| compound | system | method | remark | defect formation energy [eV] |
|---|---|---|---|---|
| Hf2S3Te | neutral Hf vacancy (4-fold site) in a sheet, 36-atom cell, from the pure elements | optB88-vdW | doubtful: it includes the strain energy of another functional's geometry | 6.0 |